First-principles data

Q: What does LAK on r2SCAN geometries give for an O atom (bonded to 3 Ga; 3.08 Å from the defect) at an O vacancy (charge 0; the missing O was bonded to 3 Ga; nearest metals Ga at 1.4 Å, Ga at 1.8 Å, Ga at 2.2 Å, Ga at 3.4 Å and Ga at 3.4 Å) in amorphous oxide of In and Ga in the atomic ratio 1:5 (remark: such values missed their lab check; a learned potential made the glass)?
A: The ¹⁷O quadrupolar coupling constant C_Q is 6.00 MHz.

Q: What does r2SCAN give for cubic BN (F-43m) with Be on 1.56% of the B sites (1.3×10²¹ cm⁻³) (periodic array of neutral dopants, at the undoped r2SCAN lattice, no spin-orbit coupling) (remark: not checked against measurements)?
A: The E_VBM − E_F (pristine host, rigid bands, equal hole concentration) is 0.202 eV and the density of states at the Fermi energy for a rigid-band model of the pristine host with equal hole density is 9.9e+21 per eV per cm³.

Q: What does PBEsol ΔSCF on HSE06 geometries give for a Si atom (bonded to 3 O at 1.60 to 1.63 Å and 1 Si at 2.37 Å; 1.3 Å from the defect's centre; 4.0 Å into the amorphous SiO2 from the interface) at an O vacancy (charge 0; 4.6 Å into the amorphous SiO2 from the interface) in a stack of monoclinic HfO2(001) on amorphous SiO2 (remark: atoms' shifts narrowly missed their lab check; one small model of the interface; the frozen core made Si's shifts 12% too large in test molecules)?
A: The Si 2p chemical shift relative to the same atom in the absence of the defect is -0.69 eV, the contribution of initial-state effects to the silicon 2p XPS shift compared with the same atom without the defect is -0.29 eV and the final-state component of the Si 2p CLS vs. the same atom in the defect-free cell is -0.40 eV.

Q: What does LAK ΔSCF on r2SCAN geometries give for an O atom (neighbours In at 2.11 Å (which has 5 O), In at 2.16 Å (6 O), In at 2.31 Å (6 O), In at 2.36 Å (6 O)) in amorphous oxide of In and Zn in the atomic ratio 5:1 (defect-free, quenched sample 3) (remark: not checked against measurements; a learned potential made the glass)?
A: The O 1s chemical shift in binding energy, referenced to the average of all O sites in the defect-free film is -0.08 eV.